DFT results

* (001)-oriented SrAg2GeS4 surface in #23, 11.4 Å thick film: hybrid DFT (HSE06) γ_surf 0.30 J/m^2